DFT results

| Crystal | Symmetry | Case | Method | Remark | Result |
|---|---|---|---|---|---|
| cubic TiRu | #221 | Nb substitutional on Ru (Nb_Ru), chemical potentials bounded by the elemental phases or spontaneous vacancy formation, competing compounds not considered | r2SCAN | not checked against measurements | Nb impurity formation energy in the Ru-rich limit, referenced to bulk Nb 1.94 eV; Nb impurity formation energy in the Ti-rich limit, referenced to bulk Nb 0.24 eV |
| gadolinium-doped HfO2 in the polar Pca2_1 phase, Gd on 6.25% of cation sites with compensating V_O on 1.56% of O sites | - | (111)-oriented film at 0% epitaxial strain, biaxial, one Hf30Gd2O63 special quasirandom structure, uniform switching through the Pbcm phase, oxygen ions passing through the cation planes | PBEsol | not checked against measurements | ΔE_sw (switching barrier) 160.6 meV per formula unit; relative energy of the reversed state (initial state = 0, dopants not redistributed) 3.4 meV per formula unit; switched charge density along c divided by two (P_s) 66.9 μC/cm² |
| V_N near the SiO2/GaN interface on the polar faces of GaN | - | 0.7 Å into the GaN from interface 2, the N face, (000-1), of GaN against SiO2, total charge +1, reaction: among the atoms of the N vacancy + H2, a step that breaks Ga-H and Si-H and forms Ga-H and Si-H | r2SCAN + harmonic transition-state theory | one path at one site in one model; a more direct path may be much lower; only H's modes are counted, with one too many at the saddle; no tunnelling; not checked against measurements | ratio of forward rate constants for H and D, k_f(H)/k_f(D), at 125 °C 1.4; ratio of forward rate constants for H and D, k_f(H)/k_f(D), at 400 °C 1.2 |
| Ge(100)-(2×1), with one H on each dimer atom | - | etch step (*Ge)2(*GeH)Ge• + SF4(g) → (*Ge)2(*GeH)GeF + SF3(g) (the dangling bond taking F from SF4), 1.28 nm² cell | r2SCAN+rVV10 | its k-points omit Γ, so the gap may be too wide | computed band gap of the thin slab before the reaction step, including surface states 0.75 eV; computed transition-state bandgap of the thin slab with surface states 0.67 eV |
| zinc-blende InP | - | Be–N complex (Be_In–N_P), charge +2, Cs symmetry, local vibrational mode: the 4th highest of 9 found about its light atoms | r2SCAN | - | change in harmonic vibrational frequency on ¹⁵N labelling of the ¹⁴N atom of the defect -0.2 cm-1 |
| HfO2 | Pca21 | Al on Hf's site next to Ti on Hf's site, charge 0, spin 1/2, about C1 symmetry, nucleus: Hf with 7 O at 2.05 to 2.29 Å, 3.57 Å from the atom with the most spin | HSE06 | a lower, rearranged state exists; the electron may be partly the host's own; the isotropic part lacks core polarization | ¹⁷⁷Hf HFC principal value A_ii (lowest in magnitude) -6.88 MHz; principal component of A(¹⁷⁷Hf) with the second-largest magnitude -7.88 MHz; ¹⁷⁷Hf principal hyperfine coupling constant (largest in magnitude) -7.98 MHz |
| amorphous phase of In-Ga-Zn-O with 2:1:3 cation stoichiometry | - | In atom (with a share of the trapped electrons; neighbours O at 2.08, 2.19, 2.25 and 2.64 Å; nearest metal Ga at 2.58 Å; 3.75 Å from the defect) at interstitial H (charge -1; as a hydroxyl; nearest metals Zn at 2.4 Å, Ga at 2.5 Å, Ga at 2.5 Å, Ga at 2.6 Å and Zn at 3.3 Å) | r2SCAN ΔSCF | not checked against measurements; a learned potential made the glass; metals trap two of the electrons, and in HSE06 such forms are almost never as stable as charge +1; includes a lasting rearrangement of the glass; without the cell's charged background, about 0.2 eV higher per unit of positive charge | E_B(In 3d) − ⟨E_B(In 3d, defect-free film)⟩ -0.28 eV |
| CH3N(CH)NH2* dissociation into CH3NCH* and NH2* on W(110) | - | - | harmonic transition-state theory on rev-vdW-DF2 | this method missed its lab check on barriers | log10(k_1/s⁻¹), forward step, T = 200 °C 10.8; log10(k_1/s⁻¹), forward step, T = 300 °C 11.3; log10(k_1/s⁻¹), forward step, T = 400 °C 11.6; log10 of the reverse rate constant in s⁻¹ at 300 °C, per site at unit coverages -11.4 |
| aqueous ligand exchange [Ti(H2O)6]³⁺ + C6H4O2²⁻ → [Ti(C6H4O2)(H2O)4]⁺ + 2 H2O | - | ligand, in any protonation state: catecholate | LC-ωPBE-D3(BJ)/SMD//B3LYP-D4 with no outer waters | the same calculation in ωB97M-V/SMD missed its lab check; the method's mean absolute error on like measurements is 10.4 log units | log K for binding at 25 °C 42.3 |
| amorphous SiO2 with 4.1 OH per nm² | - | band of the Si-O stretch of OH bonded to Si (3 modes per cell) at the reacting site before the step O-H* + O-Hf(OH)3* → (O)2Hf(OH)2* + H2O (earlier: HfCl4 binds at O-H and loses Cl as HCl, then H2O replaces the grafted group's Cl with OH, releasing HCl (three times)), 1.5 nm² cell | PBEsol | such values missed their lab check in r2SCAN+rVV10; one small patch, and a learned potential made the glass | ω_harm (intensity-weighted mean) 962 cm-1 |
| Si–C scission (cluster: Si(OH)3-CH3, model for: low-k OSG, etchant: aq. OH⁻) | - | extra explicit waters: 6, etchant: 1 M, mechanism: associative | LC-ωPBE-D3(BJ)/SMD//B3LYP-D4 | this method missed its lab check; B3LYP-D4 and ωB97M-V disagree, so the saddle may be misplaced | free energy of activation ΔG_act (25 °C, max. rise from reactants or any prior minimum) 150.6 kJ mol⁻¹; log₁₀(k_TST/s⁻¹) per bond (25 °C, [etchant] = 1 M) -13.6 |
| reaction Cu(CH3C(O)CHC(CH2)O)(P(CH3)3)* → Cu(P(CH3)3)* + CH3C(O)CHC(CH2)O* on Al/Cu-terminated θ-CuAl2(101) | - | - | harmonic transition-state theory on r2SCAN+rVV10//rev-vdW-DF2 | the same calculation in rev-vdW-DF2 missed its lab check on barriers; the saddle has no imaginary mode on a rigid slab; DFT didn't follow the whole path; an earlier saddle may be higher | log10(k_1/s⁻¹), forward step, T = 200 °C 8.8; log10(k_1/s⁻¹), forward step, T = 300 °C 9.6; log10(k_1/s⁻¹), forward step, T = 400 °C 10.2; log10 of the reverse rate constant in s⁻¹ at 300 °C, per site at unit coverages 1.4 |
| shorted capacitor of polar (Pca21) ZrO2 (001) on Ti-ended TiN(111) and under Mo(110) | - | 8 cation planes thick, rock-salt TiN and bcc Mo strained to fit the film, abrupt single-domain model, polarization counted from cubic fluorite, at the top electrode | spin-polarized r2SCAN+rVV10 on geometries relaxed without spin | the same calculation in r2SCAN+rVV10 missed its lab check; a band edge is near the Fermi level in r2SCAN+rVV10, so carriers may spill into the film; electrons in the film probably pin an interface's barrier; includes any change in the interface's bonding | change in electron Schottky barrier height on polarization reversal (P away from minus toward the electrode) -0.18 eV |
| hexagonal SnCo | #191 | CoSn-type crystal, [-12-10] shear loading on (0001), cell otherwise free to relax | PBEsol | - | shear force per unit deformed area at 21% shear strain 11.7 GPa; shear force per unit deformed area at 24.5% shear strain 12.2 GPa; shear force per unit deformed area at 28% shear strain 12.2 GPa; shear force per unit deformed area at 31.5% shear strain 12.1 GPa; shear force per unit deformed area at 35% shear strain 11.7 GPa |
| interstitial O atom in the vicinity of the a-HfO2/a-SiO2 interface | - | 1.0 Å into the amorphous HfO2 from interface 2, bonded to 2 Hf + 1 O at charge +2, bonded to 2 Hf + 1 Si at charge -2, Fermi level at the VBM of amorphous HfO2, against O2 molecules | HSE06 | one site in one model; the defect moves or rebonds away from this site; not converged with the cell's size; not checked against measurements | defect formation energy in charge state -2 5.06 eV |
| hexagonal GaN | #186 | zinc on the gallium sublattice at a threading mixed dislocation with b = 1/3⟨11-23⟩, slip vector 1/3⟨11-23⟩, slip plane (1-100), line sense [0001], minimum-energy core found, single defect in a cell 10.4 Å long along the line | HSE06 on r2SCAN geometries | not checked against measurements | equilibrium charge state q at the dislocation core for E_F = E_VBM + E_g/2 -1 e; most stable charge state in the bulk with the Fermi level at mid-gap -1 e; core-site defect level (+1/0) above bulk E_v 1.26 eV; core-site defect level (0/-1) above bulk E_v 1.33 eV; (0/-1) transition level above the bulk valence band maximum for the defect in bulk material 0.27 eV |
| a-HfO2/a-Al2O3 stack | - | Hf atom (bonded to 6 O at 2.05 to 2.27 Å and 1 F at 2.12 Å; bonded to the added F; 1.5 Å into the amorphous HfO2 from the interface) at an O vacancy with added F (charge +1; 0.1 Å into the amorphous Al2O3 from the interface) in a stack | r2SCAN ΔSCF on HSE06 geometries | atoms' shifts narrowly missed their lab check; one small model of the interface; includes a wider rearrangement of the stack; atoms move off their sites; the frozen core made Hf's shifts 21% too large in test molecules | Hf 4f BE shift (reference: mean peak position inside the amorphous HfO2, defect absent) 0.53 eV |
| short-circuited TiN(111)/Pca2_1-Hf0.5Zr0.5O2(001)/TiN(111) heterostructure with each electrode terminated by its Ti plane | - | 8 cation planes thick, ordered alloy, rock-salt TiN strained to fit the film, single domain, polarization counted from cubic fluorite, with Al in place of all the outermost cations and 1/2 O removed for each outermost cation at its top interface | r2SCAN+rVV10 | not checked against measurements; an interface reacted; such voltages were far off in lab checks, mostly with the wrong sign | (φ_n^top − φ_n^bottom)/e at zero displacement field 0.49 V |
| reaction H2* + Cl* → HCl* + H* on Si/Ti-terminated Ti5Si3(0001) | - | - | harmonic transition-state theory on r2SCAN+rVV10//rev-vdW-DF2 | the same calculation in rev-vdW-DF2 missed its lab check on barriers; run without spin, with rev-vdW-DF2's change with spin added; the program warned about an electronic state; only an estimate, as no saddle converged | log10 of the forward rate constant in s⁻¹ at 200 °C, per site at unit coverages -3.5; log10 of the forward rate constant in s⁻¹ at 300 °C, per site at unit coverages -0.7; log10 of the forward rate constant in s⁻¹ at 400 °C, per site at unit coverages 1.2; log10 of the reverse rate constant in s⁻¹ at 300 °C, per site at unit coverages 10.8 |
| amorphous phase of In-Ga-Zn-O with 2:1:1 cation stoichiometry | - | O atom (bonded to 1 In, 1 Ga and 2 Zn; 3.59 Å from the defect) at an O vacancy (charge 0; the missing O was bonded to 1 In and 2 Ga; nearest metals Ga at 1.1 Å, Ga at 1.7 Å, In at 2.6 Å, In at 3.0 Å and Zn at 3.3 Å) | HSE06 on r2SCAN geometries | such values missed their lab check; a learned potential made the glass | ¹⁷O quadrupole coupling constant (C_Q) 3.93 MHz |
| clean Co(0001) surface | - | N atom (bonded to H, C and N) of intact adsorbed benzotriazole, surface coverage 1.19 nm⁻² | RPBE ΔSCF on r2SCAN+rVV10 geometries | not checked against measurements | core-level N 1s binding-energy shift (relative to N bonded to H, C and N in gaseous benzotriazole, after adding the adsorbate-free surface's work function) -1.63 eV |
| hexagonal NbSi2 | #180 | isolated 1.13 nm thick (10-11) slab, atomic layers: 29, termination: Si on both faces, as-cut spacing to next Si layer: 0.67 Å, temperature: 300 K, transport direction: [1-210], projection: atomic spheres | r2SCAN | partly reconstructed from the ideal cut | ballistic conductance projected onto layer 25 from the top (Nb), normalised to the total 9.9 %; ballistic conductance projected onto layer 26 from the top (Si), normalised to the total 0.7 %; ballistic conductance projected onto layer 27 from the top (Si), normalised to the total 1.1 %; ballistic conductance projected onto layer 28 from the top (Si), normalised to the total 2.3 %; ballistic conductance projected onto layer 29 from the top (Si), normalised to the total 1.1 % |
| (110)Si/SiO2 structure | - | Si atom (bonded to 3 O at 1.61 to 1.63 Å and 1 Si at 2.32 Å; bonded to the added O; 1.3 Å into the amorphous SiO2 from the interface) at a Si dangling bond (backed by two O and one Si) with added OH (charge 0; 1.6 Å into the amorphous SiO2 from the interface) in a stack | HSE06 | one small model of the interface | IAO atomic charge of silicon in the electronic ground state 1.50 e |
| aqueous acid attack by H3O⁺ on cluster-modeled SiGe (SiH(OH)2-GeH3) with hydrolytic Si-Ge bond rupture | - | 3 additional explicit water molecules, 1 M etchant, direct pathway without adduct formation | r2SCAN-D4/SMD//B3LYP-D4 | this method missed its lab check; the change with temperature is unreliable; probably too high, as the hydronium must stay beside the bond; ωB97M-V's barriers for Ge and SiGe are far above those from measured etch rates | log₁₀(k_TST/s⁻¹) per bond (80 °C, [etchant] = 1 M) -5.7; log₁₀(k_TST/s⁻¹) per bond (160 °C, [etchant] = 1 M) -4.2 |
| *RuCl4 → *RuCl3 + *Cl on Ru(0001) predosed with chlorine to 5.9 atoms nm⁻² | - | surface cell area 1.02 nm² | harmonic transition-state theory on r2SCAN+rVV10//rev-vdW-DF2 | the same calculation in rev-vdW-DF2 missed its lab check on clean surfaces' barriers; the barrier may be too high, as the path starts above the reactants' lowest state; any barrier to entering the layer is left out; only an estimate, as no saddle converged; may be too fast, as any rise to the separated fragments isn't counted; may be bound too weakly, as this method favours another spin | log10 of the reactive sticking coefficient at 300 °C, neglecting site blocking by the layer 0.0 |
| amorphous oxide of Ga and Zn in the atomic ratio 1:5 | - | O atom (bonded to 2 Ga and 1 Zn; 3.46 Å from the defect) at an O vacancy (charge +2; the missing O was bonded to 2 Ga and 1 Zn; nearest metals Ga at 1.9 Å, Zn at 2.2 Å, Zn at 3.3 Å, Zn at 3.5 Å and Zn at 3.5 Å) | r2SCAN | such values missed their lab check; a learned potential made the glass; includes a lasting rearrangement of the glass | ¹⁷O quadrupole coupling constant (C_Q) 5.37 MHz; asymmetry η_Q of the quadrupole coupling tensor 0.46 |
| hydroxylated β-Ga2O3(010) (5.8 terminal OH nm⁻², 5.8 bridging OH nm⁻²) | - | reaction O-H* + SiH2Cl2 → O-SiH2Cl* + HCl (first ligand exchange), 1.37 nm² supercell | r2SCAN+rVV10 | - | position of the slab's highest filled level on the vacuum scale prior to the reaction step -6.92 eV; pre-reaction slab LUMO (vs. vacuum) -3.52 eV |
| amorphous In-Ga oxide (In:Ga = 2:1) | - | O atom (neighbours In at 2.08 Å (which has 5 O), In at 2.12 Å (5 O), In at 2.18 Å (5 O), In at 2.61 Å (6 O); 2.58 Å from the defect) at interstitial H (charge -1; as H on metal; nearest metals In at 1.9 Å, In at 1.9 Å, Ga at 2.3 Å, In at 3.2 Å and Ga at 3.3 Å) | HSE06 ΔSCF on r2SCAN geometries | not checked against measurements; a learned potential made the glass; usually not the lowest form at this charge; without the cell's charged background, about 0.2 eV higher per unit of positive charge | E_B(O 1s) − ⟨E_B(O 1s, defect-free film)⟩ -0.31 eV |
| InGaZnO4 in a low-density amorphous state at 5.24 g/cm³ | - | O atom (of a hydroxyl; neighbours Zn at 2.00 Å (which has 3 O), In at 2.14 Å (5 O); H at 0.963 Å; 0.96 Å from the defect) at interstitial H (charge -1; as a hydroxyl; nearest metals Zn at 2.6 Å, In at 2.7 Å, Ga at 3.4 Å, Ga at 3.5 Å and Zn at 3.6 Å) | HSE06 on r2SCAN geometries | such values missed their lab check; a learned potential made the glass; metals trap two of the electrons, and in HSE06 such forms are almost never as stable as charge +1; includes a lasting rearrangement of the glass | ¹⁷O quadrupole coupling constant (C_Q) -6.93 MHz; asymmetry η_Q of the quadrupole coupling tensor 0.71 |
| one Se atom on free-standing graphene with a trivacancy | - | in the landing configuration | r2SCAN+rVV10 | - | largest harmonic wavenumber from the guest-only partial Hessian (sheet frozen) 295 cm-1; harmonic frequency of the adsorbate's 2nd highest mode (frozen substrate) 256 cm-1; guest harmonic frequency ω (mode 3 in descending order, sheet held stationary) 183 cm-1 |
| a Si dangling bond (backed by three N) with added Br near the interface of SiO2 on Si3N4 | - | 6.8 Å into the amorphous Si3N4 from interface 1 | HISS | one site in one model; the site was built around H, so may be tight; a lower structure may be missing; not checked against measurements | ΔE_pass relative to Br2 molecules, E_F at mid-gap of a-Si3N4 (negative = exothermic) -0.09 eV; reaction energy for passivating the defect with HBr and liberating 1/2 H2, Fermi level at the middle of the amorphous Si3N4 band gap (exothermic negative) 0.47 eV |
| amorphous oxide of In and Zn in the atomic ratio 2:1 | - | O atom (bonded to 3 In and 1 Zn; 2.71 Å from the defect) at interstitial H (charge +1; as a hydroxyl; nearest metals Zn at 2.4 Å, Zn at 2.5 Å, Zn at 2.5 Å, In at 2.8 Å and Zn at 2.9 Å) | r2SCAN | not checked against measurements; a learned potential made the glass; without the cell's charged background, about 0.2 eV higher per unit of positive charge; with the core hole its sign may differ | initial-state O 1s core-level shift (CLS) from the mean O binding energy in the defect-free film 0.29 eV; change in the atom's initial-state O 1s binding energy on introducing the defect 0.07 eV |